According to HSE06 on r²SCAN geometries, an O atom (bonded to 1 In, 1 Ga and 1 Zn; 3.52 Å from the defect) at interstitial H (charge -1; as a hydroxyl; nearest metals In at 2.5 Å, Zn at 2.6 Å, In at 2.6 Å, Ga at 2.8 Å and Zn at 2.8 Å) in non-crystalline InGaZnO4 formed by cooling at 3 kelvin per picosecond (remark: such values missed their lab check; a learned potential made the glass; it may ionize in a larger cell; metals trap two of the electrons, and in HSE06 such forms are almost never as stable as charge +1) has a NQCC C_Q for ¹⁷O of -2.40 MHz.